According to r2SCAN+rVV10//rev-vdW-DF2, the step HCOOH* + Cl* → HCOO* + HCl* on Mo(110) with a preadsorbed Cl coverage of 5.3 nm⁻² (slab cell with a surface area of 1.12 nm²) (remark: the same calculation in rev-vdW-DF2 missed its lab check on clean surfaces' barriers; only an estimate, as no saddle converged) has an E<sub>TS</sub>(covered) − E<sub>TS</sub>(clean), both relative to the gas phase of 0.73 eV.
At the a collision-limit estimate on ωB97M(2)//PBE0-D3(BJ) level, the gas-phase reaction ZrCl3(hfac) → ZrCl3 + hfac (hfac: hexafluoroacetylacetonato) (remark: not checked against measurements) shows an upper bound on log10(k∞/s⁻¹) at 200 °C of -34.0, an upper bound on log10(k∞/s⁻¹) at 300 °C of -24.4 and an upper bound on log10(k∞/s⁻¹) at 400 °C of -17.7.
According to RPBE on rescaled rev-vdW-DF2 geometries, Cl in place of one Al atom in the top plane of the Al/Rh-terminated RhAl(110) surface (Cl relaxes off the site) (remark: the same calculation in rev-vdW-DF2 missed its lab check on pure metals) has a Cl-for-Al substitutional energy with μ(Cl) = E(HCl, gas) − ½E(H<sub>2</sub>, gas) and μ(Al) = E(solid Al) per atom of 1.66 eV and a segregation energy E<sub>seg</sub> with respect to the same type of site at a depth of 4.3 Å (negative if this site is favoured) of -4.74 eV.
At the PBEsol on HSE06 geometries level, a P–vacancy defect pair (P<sub>Si</sub>–V<sub>Si</sub>) in 4H-SiC (space group No. 186) (4H polytype, charge -1, spin 1, on the hexagonal site of Si and the quasi-cubic site of Si, about Cs symmetry, nucleus: Si with 4 C at 1.82 to 1.90 Å, 1.82 Å from the atom with the most spin, mean of 2 alike) shows a ∫(ρ↑ − ρ↓) dV over the atom's Voronoi cell of 0.007 electrons.
At the r2SCAN with a full core hole level, an O atom (neighbours Ga at 1.85 Å (which has 4 O), Zn at 1.93 Å (4 O), In at 2.11 Å (5 O), Zn at 2.41 Å (5 O)) in low-density amorphous InGaZnO<sub>4</sub> (5.53 g/cm³) (pristine, quenched model 2, 1 eV broadening, energies calibrated against the measured ZnO peak) (remark: such values missed their lab check; a learned potential made the glass) shows an oxygen K-edge photoabsorption onset (defined by σ reaching 0.25 Mb) of 532.08 eV, an O K-edge XAS centroid (528–548 eV) of 538.67 eV, an energy position of peak 1 of 3 in the O K-edge X-ray absorption near-edge structure of 533.5 eV, an energy of the 2nd of 3 peaks in the O K-edge XANES of 536.7 eV and a photon energy at the 3rd of 3 O K-edge absorption maxima of 540.0 eV.
According to r2SCAN+rVV10//rev-vdW-DF2, the reaction Al(C<sub>2</sub>H<sub>5</sub>)<sub>3</sub>F* → Al(C<sub>2</sub>H<sub>5</sub>)<sub>2</sub>F* + C<sub>2</sub>H<sub>5</sub>* on Al-terminated γ-TiAl(110) (remark: this method puts whole depositions too far uphill; the slab's lower magnetic state isn't used) has a reaction energy for separately adsorbed reactants and products of -0.40 eV.
At the PBEsol + defect scattering theory level, off-center substitutional O at the Si site in W<sub>5</sub>Si<sub>3</sub> (space group No. 140) (Si 4a site) (remark: not checked against measurements; spin-orbit coupling would change it) shows a direction-averaged residual resistivity per atomic percent in the dilute limit of 41.1 μΩ cm per at.%.
According to r2SCAN+rVV10, monoclinic Hf<sub>0.5</sub>Zr<sub>0.5</sub>O<sub>2</sub>, space group P21/c, with Ti substituted on 18.8% of the cation sublattice (cell and ions relaxed to zero stress, single Hf<sub>13</sub>Zr<sub>13</sub>Ti<sub>6</sub>O<sub>64</sub> SQS cell) has a crystallographic density of 7.410 g cm⁻³ and an effective phonon frequency of the polar modes of 336 cm^-1.
According to rev-vdW-DF2 with HSE06 band edges, a Sr dopant on an In site (Sr<sub>In</sub>) in bixbyite In<sub>2</sub>O<sub>3</sub> (space group No. 206) (Wyckoff 8a site with 6 O neighbours, mean distance 2.18 Å, chemical potentials set to the elemental phases) (remark: not checked against measurements) has a defect formation enthalpy with the Fermi energy at midgap of -0.22 eV and a lowest-formation-energy charge state at midgap of -1 e.
At the PBEsol level, Ag_4 on TiN(111) whose next N layer is fully replaced by O (most stable structure located, not reacted with the substrate) (remark: the same calculation in r2SCAN+rVV10 missed its lab check; a cluster changed between flat and heaped in this method; an idealized termination) shows an average adatom–adatom binding energy per atom of the cluster, isolated-adatom reference (positive = attractive) of 0.71 eV, an E_(N−1) + E<sub>1</sub> − E<sub>N</sub> (adsorbed clusters and isolated adatom) of 0.79 eV, an E/atom above the bulk metal of 1.28 eV, a binding energy per atom relative to free atoms (positive = bound) of 1.81 eV and a fragmentation energy into adsorbed clusters of 2 and 2 atoms of 2.27 eV.
According to PBE0-D3(BJ)//ωB97X-D3(BJ), the gas-phase ion-pair formation e⁻ + MoO(OMe) → Mo(OMe)⁺ + O⁻ + e⁻ (remark: not checked against measurements) has a reaction threshold energy from thermochemistry at 0 K of 12.30 eV.
At the transition-state theory on rev-vdW-DF2//r2SCAN+rVV10 level, RuO4 adsorbed on unpassivated a-HfO<sub>2</sub> slab without adsorbates (in-plane cell area 1.19 nm²) (remark: this method missed its lab check on desorption; one patch of a glass that a learned potential made) shows an Arrhenius desorption activation energy of the intact molecule at 250 °C of 1.07 eV, a log10 of the first-order rate constant for molecular desorption in s⁻¹ at 150 °C of 4.4, a log10 of the first-order rate constant for molecular desorption in s⁻¹ at 250 °C of 6.8, a log10 of the first-order rate constant for molecular desorption in s⁻¹ at 350 °C of 8.5 and a log10 of the first-order rate constant for molecular desorption in s⁻¹ at 450 °C of 9.6.
According to B3LYP-D4/C-PCM with no outer waters, ZnF<sub>3</sub>(OH)²⁻ (aq) (tetrahedral configuration, multiplicity 1) has a harmonic frequency of the highest-energy normal mode of 3811 cm^-1.
At the r2SCAN on r2SCAN+rVV10 geometries level, a C atom (in CH2O; bonded to 2 H and O, and to N of the surface) of reacted HCHO (turned into CH4NO (with NH2 from the slab, on Si)) on β-Si<sub>3</sub>N<sub>4</sub>(0001) termination carrying 6.0 NH<sub>2</sub> + 6.0 NH per nm² (θ = 0.67 nm⁻²) (remark: other products may be lower) shows a ground-state q<sub>Bader</sub>(C) of 0.95 e, a final-state Bader charge of C, including the core-hole charge of -0.21 e and a screening electrons gained by the adsorbate with the core hole (Bader count, which overstates charge transfer) of 0.75.
According to ωB97X-D3(BJ), the reactant complex for WCl<sub>5</sub> + SiH<sub>3</sub>NHSiH<sub>3</sub> → W(N(SiH<sub>3</sub>)<sub>2</sub>)Cl<sub>4</sub> + HCl in the gas phase (doublet; second reactant: a molecular model of an imide bridge; surface modeled: silicon nitride) has a H–Cl distance (bond formed in the reaction) of 2.56 Å and a H–Cl Mayer BO (bond made in the reaction) of 0.00.
According to HSE06, w-AlN:La with La at 25% of cation sites (cell and ions relaxed to zero stress, single Al<sub>36</sub>La<sub>12</sub>N<sub>48</sub> SQS cell) has an ε<sub>11</sub>^S (static, ⊥ c) of 12.86 and a static relative permittivity ε<sub>r</sub> along c at constant strain of 14.88.
According to PBE0-D3(BJ), gaseous GaBr3(AsH3) has a magnitude of the dipole moment of 5.08 D, an E(HOMO) of -8.07 eV, a calculated frontier orbital energy gap of 6.30 eV, a ZPE correction to the electronic energy of 70.9 kJ mol⁻¹, a standard-state entropy at 298 K of 439 J/(mol K) and a harmonic wavenumber of the strongest infrared band of 880 cm^-1.
At the r2SCAN with semicore states level, an O atom (bonded to 2 In and 2 Zn at 1.95 to 2.23 Å) in In-Zn-O in the amorphous phase (In:Zn at. ratio 1:2) (pristine, quenched model 2) (remark: such values missed their lab check; a learned potential made the glass) shows a ¹⁷O C_Q of 2.67 MHz.
At the RPBE-D3//r2SCAN+rVV10 level, CO on clean In<sub>0.5</sub>Ga<sub>0.5</sub>As(110) (molecular adsorption, coverage 0.69 nm⁻²) (remark: the same calculation in r2SCAN+rVV10 missed its lab check; the alloy is an ordered stand-in) shows an adsorbate binding energy E<sub>b</sub> (more negative = stronger binding) of -0.28 eV.
At the ωB97M-V/C-PCM//B3LYP-D4 level, the reaction in which H<sub>2</sub>O<sub>2</sub> oxidizes the Si-Si bond of the silicon model cluster Si(SiH<sub>3</sub>)<sub>3</sub>-SiH<sub>3</sub> in water (with 3 extra water molecules treated explicitly, 1 mol L⁻¹ etchant, oxidation via a multistep mechanism) (remark: this method missed its lab check; the change with temperature is unreliable) shows a base-10 logarithm of the per-bond Eyring rate in s⁻¹ at 80 °C and an etchant concentration of 1 mol L⁻¹ of -9.6.
At the scalar-relativistic r2SCAN level, a pair of neutral Pd and Ta atoms in vacuum (energetically lowest electronic state obtained) shows an ε<sub>HOMO</sub>(R = 0.4 Å) of -4.02 eV, an ε<sub>HOMO</sub>(R = 0.45 Å) of -4.22 eV, an ε<sub>HOMO</sub>(R = 0.5 Å) of -3.88 eV, an ε<sub>HOMO</sub>(R = 0.6 Å) of -3.13 eV, an ε<sub>HOMO</sub>(R = 0.7 Å) of -4.23 eV and an ε<sub>HOMO</sub>(R = 0.8 Å) of -4.17 eV.
According to ωB97M-V/SMD//B3LYP-D4 with no outer waters, the aqueous conversion of [Cd(H3SiO4)(H2O)5]⁺ (octahedral, singlet, ligand bound by 1 O, protonated at O ×3) to [Cd(H3SiO4)(H2O)4]⁺ (trigonal bipyramidal, singlet, ligand bound by 1 O, protonated at O ×3) (balanced by liquid water; ligand, in any protonation state: silicate) (remark: not checked against measurements) has a Gibbs energy change under standard-state conditions at 25 °C of 7.6 kJ mol⁻¹.
At the PBEsol (partly with r2SCAN force constants) + T-matrix level, a Ni dopant on an Al site (Ni<sub>Al</sub>) in corundum (Al<sub>2</sub>O<sub>3</sub>) (q = -1, spin state 2S = 2) (remark: not checked against measurements; the defect's scattering is probably a little low; a weak resonance can come from the cell's size; leaves out scattering by the defect's spin or reorientation) shows a frequency of resonant phonon scattering of 5.6 THz.
At the transition-state theory on rev-vdW-DF2//r2SCAN+rVV10 level, the reaction Mo(CO)6 → Mo(CO)5* + CO on Cl-covered α-cristobalite SiO<sub>2</sub>(101) (Cl coverage 4.9 nm⁻²) (1.63 nm² surface unit cell, gas-phase pressure of 10 Pa) (remark: this method missed its lab check on sticking probabilities) shows an Arrhenius parameter E<sub>a</sub> for the rate constant from the adsorbed state at 250 °C of 1.49 eV, a log10 of the rate constant from the adsorbed state in s⁻¹ at 250 °C of -0.4, a log10 of the reverse rate constant in s⁻¹ at 250 °C of 10.6 and a log10 of the reaction probability at 250 °C of -14.8.